First-principles data

At the AM05 level, a sheet of ZrF4 in Ccce (1 layer) shows an electron affinity (EA) of 4.21 eV.

At the GGA-PBEsol level, the (010) surface of Pb2Sn2HgS5 in Cm, No. 8 (thickness t = 6.2 Å) shows an electron affinity (EA) of 4.14 eV.

According to N12-SX, the (11-20) surface of HgGaSbTe in R3m, No. 160 (thickness t = 6.6 Å) has an electron affinity (EA) of 4.17 eV.

At the r²SCAN level, the (100) surface of BaGaAl in P4/nmm (4.4 Å film) shows an electron affinity (EA) of 2.50 eV.

At the DFT-LDA level, the (10-10) surface of MgCd2Se3 in P-3m1, No. 164 (thickness t = 10.3 Å) shows an electron affinity (EA) of 4.88 eV.

According to HSE, the (11-20) surface of KBaSb in P6_3/mmc, No. 194 (thickness t = 11.9 Å) has an electron affinity (EA) of 2.18 eV.

According to HSE, the (001) surface of orthorhombic CaPbO3 (thickness t = 8.5 Å) has an electron affinity (EA) of 5.12 eV.

According to BEEF-vdW, a sheet of UB2O6 has an electron affinity (EA) of 5.86 eV.

At the N12 level, a nanosheet of ZrTi2Sn2S10 shows an electron affinity (EA) of 5.67 eV.

According to GGA-PBEsol, a (100) surface slab of NiSiSe (around 8 Å in thickness) has an electron affinity (EA) of 4.67 eV.

At the HSE level, the (11-20) surface of CsCdTlCl6 in P312, No. 149 (thickness t = 6.8 Å) shows an electron affinity (EA) of 4.72 eV.

At the HSE level, the (10-11) surface of ilmenite-type ZnGeO3 in R-3 (12.4 Å film) shows an electron affinity (EA) of 4.57 eV.

According to HISS, the (010) surface of BaSrCrO4 in P2_1/m, No. 11 (thickness t = 5.8 Å) has an electron affinity (EA) of 1.39 eV.

According to HSE, the (100) surface of SrLa2S2F4 in I4/mmm, No. 139 (thickness t = 4.0 Å) has an electron affinity (EA) of 1.79 eV.

According to HSE, a nanosheet of SnHfSe3 in P2_1/m, No. 11 (1 monolayer) has an electron affinity (EA) of 4.62 eV.

At the GGA-PBEsol level, the (11-20) surface of LiSnBr3 in R3c, No. 161 (thickness t = 7.2 Å) shows an electron affinity (EA) of 3.22 eV.

At the rVV10 level, a nanosheet of AuHS in Aem2, No. 39 (N = 3 layers) shows an electron affinity (EA) of 3.05 eV.

According to HSE12+SOC, the (11-20) surface of CsHgBiF6 in P312, No. 149 (thickness t = 12.5 Å) has an electron affinity (EA) of 2.37 eV.

At the r²SCAN level, the (010) surface of Ag3BrI2 in Imm2 (20.2 Å film) shows an electron affinity (EA) of 4.19 eV.

According to r²SCAN, the (010) surface of LiC2HO2 in P-1, No. 2 (thickness t = 9.4 Å) has an electron affinity (EA) of 3.07 eV.

According to HSE12s, the (100) surface of Ga3Al2N2P3 in I-4m2 (5.4 Å film) has an electron affinity (EA) of 4.68 eV.

According to HSE06@PBE, a nanosheet of ordered In0.5Ga0.5S in P6_3mc, No. 186 (1 monolayer) (remark: doubtful) has an electron affinity (EA) of 4.18 eV.

According to HSE, the (100) surface of CsK2AsO4 in I-42m, No. 121 (thickness t = 6.4 Å) has an electron affinity (EA) of 0.95 eV.

According to GGA-PBEsol, the (100) surface of NaMg2AlS4 in I-42m, No. 121 (thickness t = 6.0 Å) has an electron affinity (EA) of 3.66 eV.

According to SCAN+rVV10, the (010) surface of MgCd2Hg2Te5 in Imm2 (9.2 Å film) has an electron affinity (EA) of 4.15 eV.

At the GGA-PBEsol level, the (0001) surface of rhombohedral NdOF in R-3m (6.5 Å film) shows an electron affinity (EA) of 3.76 eV.

According to LAK, the (100) surface of GaB4As5 in Imm2, No. 44 (thickness t = 3.5 Å) has an electron affinity (EA) of 3.95 eV.

According to HSE, the (010) surface of CsRbO2Cl in Cm, No. 8 (thickness t = 9.7 Å) (remark: doubtful) has an electron affinity (EA) of 4.08 eV.

According to PBEsol+D3, the (010) surface of BaN3Cl in P21/m (6.7 Å film) has an electron affinity (EA) of 1.33 eV.

According to HSE, the (001) surface of LiPoO2Br in P2_1/m, No. 11 (thickness t = 14.3 Å) has an electron affinity (EA) of 3.67 eV.

According to GGA-PBEsol, the (11-20) surface of ordered In0.5Ga0.5S0.25Te0.75 in R3m, No. 160 (thickness t = 4.1 Å) has an electron affinity (EA) of 4.58 eV.

At the mBEEF level, a neutral I-site vacancy (VI) (next to 3 Sr) in a sheet of Sr2CaI6 (45-atom supercell) (remark: doubtful) shows an electron affinity (EA) of 3.08 eV.